DFT results

DFT (r2SCAN) gives a PtNbSi(001) slab in Pnma (3.7 Å film) a surface energy of 2.1 J/m².

HISS gives a CuRh3Mg4(100) slab in I4/mmm (8.7 Å film) (remark: doubtful: it includes the strain energy of another functional's geometry) a surface energy of 1.5 J/m².

DFT (PBEsol) predicts that an InV4C2Sb(11-20) slab in P-6m2 (6.1 Å film) has a DOS within ~0.2 eV of EF of 0.969 states/eV per atom.

hybrid DFT (HSE06) predicts that a RuCrNb2N2(110) slab in P4mm (8.5 Å film) has a DOS within ~0.2 eV of EF of 0.464 states/eV per atom.